Simulation summary

HISS predicts that a Si vacancy near the interface of SiO2 on Si(001) under 1.5% biaxial tension (2.1 Å into the Si from interface 1, at a site bonded to 4 Si) (remark: one site in one model; a metastable level in HSE06; the defect moves or rebonds away from this site; includes a wider rearrangement of the stack; the same calculation in HSE06 missed its lab check) has a transition level above valence band of Si (+2/+1) of 0.30 eV and a transition level above valence band of Si (+1/0) of 0.35 eV.